low-density a-InGaZnO₄ (ρ = 5.53 g/cm³), In atom (bonded to 6 O; 2.64 Å from the defect) at interstitial H (charge +1; as a hydroxyl; nearest metals Zn at 2.5 Å, In at 2.6 Å, In at 2.6 Å, In at 2.7 Å and Ga at 2.9 Å) by DFT-r2SCAN (remark: such values missed their lab check, which had only other elements; a learned potential made the glass) → quadrupole coupling C_Q of ¹¹⁵In 93 MHz, field-gradient asymmetry η 0.09